Calculated properties

amorphous Ga2O3, O atom (bonded to 3 Ga at 1.87 to 1.91 Å) (the lower in coupling of 2 such), defect-free, quenched sample 5
functional: r2SCAN
remark: such values missed their lab check; a learned potential made the glass
nuclear quadrupole coupling constant C_Q of ¹⁷O: 5.53 MHz
asymmetry parameter η of the electric field gradient tensor: 0.23

amorphous GaZnO_x (Ga/Zn = 1/2), O atom (bonded to 2 Ga and 1 Zn; 2.29 Å from the defect) at an O vacancy (charge +2; the missing O was bonded to 3 Zn; nearest metals Zn at 1.8 Å, Zn at 1.9 Å, Ga at 3.0 Å, Ga at 3.1 Å and Ga at 3.2 Å)
functional: r2SCAN
remark: such values missed their lab check; a learned potential made the glass; includes a lasting rearrangement of the glass
nuclear quadrupole coupling constant C_Q of ¹⁷O: 4.83 MHz
asymmetry parameter η of the electric field gradient tensor: 0.22

amorphous GaZnO_x (Ga/Zn = 2/1), O atom (bonded to 2 Ga and 1 Zn; 3.17 Å from the defect) at an O vacancy (charge +2; the missing O was bonded to 3 Ga; nearest metals Ga at 2.0 Å, Ga at 2.5 Å, Ga at 3.1 Å, Ga at 3.5 Å and Ga at 3.5 Å)
functional: r2SCAN
remark: such values missed their lab check; a learned potential made the glass
nuclear quadrupole coupling constant C_Q of ¹⁷O: 5.29 MHz
asymmetry parameter η of the electric field gradient tensor: 0.25

amorphous InGaO_x (In/Ga = 2/1), O atom (bonded to 2 In and 1 Ga at 1.84 to 2.06 Å), sample 6, generated by quenching, no defect introduced
functional: r2SCAN
remark: such values missed their lab check; a learned potential made the glass
nuclear quadrupole coupling constant C_Q of ¹⁷O: 4.91 MHz
asymmetry parameter η of the electric field gradient tensor: 0.35

amorphous In-Ga oxide (In:Ga = 1:5), O atom (bonded to 1 In and 2 Ga; 3.18 Å from the defect) at interstitial H (charge +1; as a hydroxyl; nearest metals Ga at 2.3 Å, In at 2.6 Å, Ga at 2.7 Å, In at 2.9 Å and In at 2.9 Å)
functional: HSE06 on r2SCAN geometries
remark: such values missed their lab check; a learned potential made the glass
nuclear quadrupole coupling constant C_Q of ¹⁷O: 5.64 MHz

amorphous GaZnO_x (Ga/Zn = 1/1), O atom (neighbours Ga at 1.82 Å (which has 4 O), Ga at 1.83 Å (4 O), Zn at 2.05 Å (3 O); 2.93 Å from the defect) at an O vacancy holding two H (charge 0; as two H on metals; the missing O was bonded to 2 Ga and 1 Zn; nearest metals Ga at 1.7 Å, Ga at 2.0 Å, Zn at 2.4 Å, Zn at 3.0 Å and Zn at 3.3 Å)
functional: r2SCAN
remark: such values missed their lab check; a learned potential made the glass
nuclear quadrupole coupling constant C_Q of ¹⁷O: 5.54 MHz
asymmetry parameter η of the electric field gradient tensor: 0.68

amorphous 4:1:1 indium-gallium-zinc oxide, O atom (bonded to 1 In, 1 Ga and 1 Zn; 2.60 Å from the defect) at interstitial H (charge -1; as H on metal; nearest metals In at 1.8 Å, Zn at 2.0 Å, In at 2.6 Å, Ga at 3.0 Å and Ga at 3.2 Å)
functional: r2SCAN
remark: such values missed their lab check; a learned potential made the glass; usually not the lowest form at this charge
nuclear quadrupole coupling constant C_Q of ¹⁷O: 5.91 MHz
asymmetry parameter η of the electric field gradient tensor: 0.37

amorphous In-Ga-Zn oxide (In:Ga:Zn = 2:1:3), O atom (bonded to 1 Ga and 2 Zn; to 1 Ga and 3 Zn without the defect; 2.23 Å from the defect) at an O vacancy (charge +2; the missing O was bonded to 2 Ga and 2 Zn; nearest metals Ga at 1.9 Å, Zn at 2.4 Å, Ga at 2.4 Å, Zn at 2.5 Å and Zn at 3.6 Å)
functional: r2SCAN
remark: such values missed their lab check; a learned potential made the glass; includes a lasting rearrangement of the glass
nuclear quadrupole coupling constant C_Q of ¹⁷O: 5.25 MHz
asymmetry parameter η of the electric field gradient tensor: 0.77

amorphous In-Ga-Zn oxide (In:Ga:Zn = 3:2:1), O atom (bonded to 2 Ga and 1 Zn; 2.89 Å from the defect) at an O vacancy (charge 0; the missing O was bonded to 1 In and 2 Ga; nearest metals Ga at 1.5 Å, In at 1.9 Å, Ga at 2.2 Å, Ga at 3.4 Å and Ga at 3.5 Å)
functional: LAK on r2SCAN geometries
remark: such values missed their lab check; a learned potential made the glass
nuclear quadrupole coupling constant C_Q of ¹⁷O: 4.99 MHz

amorphous InZnO_x (In/Zn = 5/1), O atom (bonded to 3 In; 3.26 Å from the defect) at two interstitial H from a split H2 (charge 0; as one H on metal and a hydroxyl; the metals nearest to either H are In at 1.8 Å, Zn at 2.3 Å, Zn at 2.4 Å, In at 2.8 Å and In at 2.8 Å)
functional: LAK on r2SCAN geometries
remark: such values missed their lab check; a learned potential made the glass
nuclear quadrupole coupling constant C_Q of ¹⁷O: 3.32 MHz

amorphous 1:4:1 indium-gallium-zinc oxide, O atom (bonded to 1 In, 1 Ga and 2 Zn; 2.72 Å from the defect) at an O vacancy with one H 2.5 Å away (charge +1; as H on metal; the missing O was bonded to 3 Ga; the metals nearest to the vacant site are Ga at 1.8 Å, Ga at 2.2 Å, Ga at 2.3 Å, Zn at 2.8 Å and Ga at 3.1 Å)
functional: r2SCAN
remark: such values missed their lab check; a learned potential made the glass
nuclear quadrupole coupling constant C_Q of ¹⁷O: -2.95 MHz
asymmetry parameter η of the electric field gradient tensor: 0.69

amorphous Ga-Zn oxide (Ga:Zn = 5:1), O atom (bonded to 2 Ga at 1.79 to 1.81 Å), defect-free, quenched sample 3
functional: r2SCAN
remark: such values missed their lab check; a learned potential made the glass
nuclear quadrupole coupling constant C_Q of ¹⁷O: -5.54 MHz
asymmetry parameter η of the electric field gradient tensor: 0.71